Computed values

Q: What does the study of adsorption in HSE06 (starting from r²SCAN+rVV10's structures) give for monoclinic Rb<sub>3</sub>GeSe<sub>3</sub>(010) in C2/c, monoclinic?
A: The ΔE<sub>ads</sub>(CO) at the HSE06 level is -0.14 eV.

Task: estimate the the study of adsorption in HSE06 (starting from r²SCAN+rVV10's structures) result for rhombohedral Bi<sub>2</sub>SeS<sub>2</sub>(0001) in R-3m, rhombohedral.
Answer: ΔE<sub>ads</sub>(CO) at the HSE06 level 0.01 eV

Q: What does the study of adsorption in HSE06 (starting from r²SCAN+rVV10's structures) give for monoclinic As<sub>4</sub>Se<sub>4</sub>(010) in P2<sub>1</sub>/c, monoclinic?
A: The ΔE<sub>ads</sub>(CO) at the HSE06 level is -0.03 eV.

Q: What does the study of adsorption in HSE06 (starting from r²SCAN's structures) give for the (010) surface of ZnMoO4 in P2/c?
A: The ΔE<sub>ads</sub>(CO) at the HSE06 level is -0.18 eV, the ΔE<sub>ads</sub>(H<sub>2</sub>O) at the HSE06 level is -0.58 eV and the CO adsorption energy minus H<sub>2</sub>O adsorption energy with the HSE06 hybrid functional is 0.40 eV.

Q: What does the study of adsorption in HSE06 (starting from r²SCAN+rVV10's structures) give for triclinic RuMo<sub>2</sub>Se<sub>4</sub>(001) in P-1, triclinic (slab: large)?
A: The ΔE<sub>ads</sub>(CO) at the HSE06 level is -1.49 eV.

Task: estimate the the study of adsorption in HSE06 (starting from r²SCAN's structures) result for chalcopyrite BeGeP<sub>2</sub>(110).
Answer: ΔE<sub>ads</sub>(CO) at the HSE06 level -0.64 eV

Task: estimate the the study of adsorption in HSE06 (starting from r²SCAN's structures) result for monoclinic AgVOF<sub>4</sub>(011) in P2<sub>1</sub>/c, monoclinic.
Answer: ΔE<sub>ads</sub>(CO) at the HSE06 level -0.62 eV

Task: estimate the the study of adsorption in HSE06 (starting from r²SCAN+rVV10's structures) result for trigonal Sr<sub>2</sub>Bi<sub>2</sub>Se<sub>5</sub>(0001) in P-3m1, trigonal.
Answer: ΔE<sub>ads</sub>(CO) at the HSE06 level -0.01 eV

Q: What does the study of adsorption in HSE06 (starting from r²SCAN's structures) give for the (001) surface of ZnSnAsP in I212121?
A: The ΔE<sub>ads</sub>(CO) at the HSE06 level is -0.20 eV.

Q: What does the study of adsorption in HSE06 (starting from r²SCAN's structures) give for tetragonal W<sub>5</sub>Mo<sub>3</sub>(104) in P4/mmm, tetragonal?
A: The ΔE<sub>ads</sub>(CO) at the HSE06 level is -2.172 eV.

Q: What does the study of adsorption in HSE06 (starting from r²SCAN+rVV10's structures) give for rhombohedral Sn<sub>5</sub>Se<sub>6</sub>(0001) in R-3m, rhombohedral (slab: large)?
A: The ΔE<sub>ads</sub>(CO) at the HSE06 level is -0.01 eV.

Task: estimate the the study of adsorption in HSE06 (starting from r²SCAN's structures) result for the (110) surface of Ta4Nb3W in P4/mmm.
Answer: ΔE<sub>ads</sub>(CO) at the HSE06 level -3.27 eV

Q: What does the study of adsorption in HSE06 (starting from r²SCAN's structures) give for tetragonal VRu<sub>4</sub>Ga<sub>3</sub>(100) in I4/mmm, tetragonal?
A: The ΔE<sub>ads</sub>(CO) at the HSE06 level is -2.375 eV.

Task: estimate the the study of adsorption in HSE06 (starting from r²SCAN's structures) result for orthorhombic Ti<sub>2</sub>VPt<sub>5</sub>(021) in Ibam, orthorhombic.
Answer: ΔE<sub>ads</sub>(CO) at the HSE06 level -1.515 eV

Task: estimate the the study of adsorption in HSE06 (starting from r²SCAN+rVV10's structures) result for the (010) surface of AgMgGaTe3 in Cm.
Answer: ΔE<sub>ads</sub>(CO) at the HSE06 level -0.35 eV

Task: estimate the the study of adsorption in HSE06 (starting from r²SCAN's structures) result for orthorhombic Zr<sub>3</sub>PtC(011) in Cmcm, orthorhombic.
Answer: ΔE<sub>ads</sub>(CO) at the HSE06 level -2.87 eV

Q: What does the study of adsorption in HSE06 (starting from r²SCAN+rVV10's structures) give for monoclinic NaSbI<sub>4</sub>(100) in P2/c, monoclinic (slab: large)?
A: The ΔE<sub>ads</sub>(CO) at the HSE06 level is 0.01 eV.

Q: What does the study of adsorption in HSE06 (starting from r²SCAN's structures) give for chalcopyrite CuAlTe<sub>2</sub>(110)?
A: The ΔE<sub>ads</sub>(CO) at the HSE06 level is -0.49 eV.

Q: What does the study of adsorption in HSE06 (starting from r²SCAN+rVV10's structures) give for monoclinic ZrCl<sub>3</sub>(001) in C2/m, monoclinic?
A: The ΔE<sub>ads</sub>(CO) at the HSE06 level is 0.02 eV.

Q: What does the study of adsorption in HSE06 (starting from r²SCAN's structures) give for rock-salt ZrB(100)?
A: The ΔE<sub>ads</sub>(CO) at the HSE06 level is -2.725 eV.

Q: What does the study of adsorption in HSE06 (starting from r²SCAN's structures) give for cubic ZrN(100)?
A: The ΔE<sub>ads</sub>(CO) at the HSE06 level is -0.888 eV.

Task: estimate the the study of adsorption in HSE06 (starting from r²SCAN+rVV10's structures) result for monoclinic RbAuS<sub>3</sub>(010) in C2/c, monoclinic.
Answer: ΔE<sub>ads</sub>(CO) at the HSE06 level -0.10 eV

Task: estimate the the study of adsorption in HSE06 (starting from r²SCAN's structures) result for the (010) surface of Mo2BC in Cmcm.
Answer: ΔE<sub>ads</sub>(CO) at the HSE06 level -1.397 eV

Task: estimate the the study of adsorption in HSE06 (starting from r²SCAN's structures) result for hexagonal ErMgAu(11-21) in P-62m, hexagonal (remark: on one of two sides that nearly tie).
Answer: ΔE<sub>ads</sub>(CO) at the HSE06 level -1.36 eV and ΔE<sub>ads</sub>(H) − ΔE<sub>ads</sub>(CO) (HSE06) 0.41 eV